At the HSE06-D3(BJ)//r2SCAN+rVV10 with a ωB97M-V cluster correction level, the etch step (*O)3Si(OH) + H2O(g) → (*O)2Si(OH)2 + *OH (H2O breaking the Si-O back bond) on amorphous SiO2 with 2.1 OSiMe3 and 2.1 OH per nm² (at the Si that starts bonded to O at 1.60, O at 1.61, O at 1.62 and O at 1.65 Å, whose 1.65 Å bond breaks, 1.45 nm² cell) (remark: r2SCAN+rVV10 missed its lab check on barriers; a higher saddle may lie on the way; one patch of a glass that a learned potential made; one site of one small amorphous model) shows an energy barrier from the adsorbed reactants to the transition state of 1.54 eV, a transition-state energy relative to the separated reactants of 1.07 eV and a back-reaction barrier of 1.12 eV.

At the r2SCAN+rVV10 level, the etch step (*Si)SiBr3 + HCl(g) → *SiH + SiBr3Cl(g) (HCl breaking the last Si-Si back bond) on Si(111), with one H on each top Si atom (1.15 nm² cell) (remark: this method missed its lab check on barriers) shows an energy barrier from the adsorbed reactants to the transition state of 2.19 eV, a transition-state energy relative to the separated reactants of 1.98 eV, a transition-state energy relative to the adsorbed products of 2.64 eV and an overall Ea (max. rise from any state to a later one, incl. desorption) of 2.19 eV.

According to rev-vdW-DF2//r2SCAN+rVV10, the reaction [C4H4N]* + Ru(tmm)(CO)3 → [C4H4N]Ru(tmm)(CO)2* + CO (Ru(tmm)(CO)3 = tricarbonyl(trimethylenemethane)ruthenium) at a full inhibitor layer of pyrrole (bound by pyrrole → C4H4N* + ½ H2; 3.9 per nm²) on TiN (100), bare (1.78 nm² supercell) (remark: not checked against measurements; a higher saddle may lie on the way; from a constrained structure, not a true saddle; its electronic state is in doubt) has an Ea from the adsorbed state of 2.56 eV.

According to r2SCAN+rVV10, the reaction H* + H* → H2(g) (recombinative desorption) at the two atoms of one dimer (Ge-H and Si-H) on H-covered Ge(001)-2×1 (2.56 nm² cell) (remark: this method missed its lab check on barriers; a higher saddle may lie on the way; other bonds change too; the surface rearranged as it relaxed) has an activation energy of 2.22 eV and a barrier for the back reaction of the adsorbed products of 0.51 eV.

According to RPBE//r2SCAN+rVV10, the reaction Al (adatom) + Si (top layer) → Al (top layer) + Si (adatom) (an adatom's exchange into the top layer) on clean Si(001)-2×1, strained by −1.5% in its plane (2.29 nm² cell) (remark: not checked against measurements; a lower path may exist) has an activation energy of 1.43 eV and an Ea,rev (from an intermediate) of 1.02 eV.

According to rev-vdW-DF2//r2SCAN+rVV10, the reaction NH2* + HexSH → C6H13S* + NH3 (HexSH = hexanethiol) on amorphous Si3N4 surface with 4.3 NH2 nm⁻² and 4.3 NH nm⁻² (1.16 nm² supercell) (remark: r2SCAN+rVV10 missed its lab check on barriers; a higher saddle may lie on the way; its edge-sharing tetrahedra may be unusually reactive; one patch of a glass that a learned potential made; the slab has a lower form) has an Ea from the adsorbed state of 0.93 eV and a transition-state energy relative to the separated reactants of 0.12 eV.

According to RPBE//r2SCAN+rVV10, the reaction Bi (adatom) + As (top layer) → Bi (top layer) + As (adatom) (an adatom's exchange into the top layer) on clean (110) face of AlAs (1.36 nm² surface cell) (remark: not checked against measurements; a lower path may exist) has an activation energy of 1.60 eV and a reverse barrier height Eb,rev of 0.72 eV.

According to HSE06-D3(BJ)//r2SCAN+rVV10, the reaction GeH4(g) → GeH3* + H* (dissociative adsorption) at the two atoms of one dimer (bare Ge and bare Ge) on Ge(001)-(2×1) with all other surface sites capped by H (2.56 nm² surface cell) (remark: r2SCAN+rVV10 missed its lab check on barriers) has an activation barrier from the adsorbed state of 0.66 eV, a transition-state energy relative to the separated reactants of 0.19 eV, a reverse barrier height Eb,rev of 2.12 eV and an overall reaction barrier, maximum energy rise from any state to a subsequent state of 0.66 eV.